AlLi2Rh in No. 216 | LAK (remark: doubtful) | extinction coefficient at 589 nm: 3.751